DFT results

Zn3SSe2 [Cc], (010) surface, slab thickness = 11.8 Å by PBEsol -> electron affinity 3.9 eV
YInSnBr6 [P312] by PET-OMAD-S (machine-learned potential) -> volume 36 Å³/atom
AlGaCu2Sc4 [R-3m], silicon substituting for aluminum (Si_Al), substituted fraction x = 1/4 by r2SCAN -> density of states within about 0.4 eV of the Fermi level 0.620 states/eV per atom
Sn3CdPb3Te7 [P1], neutral lead vacancy defect (Vac_Pb) (site 2 of 3), 28 atoms/cell by WC -> computed widest gap near the Fermi level 0.271 eV, computed gap between filled and empty levels 0.000 eV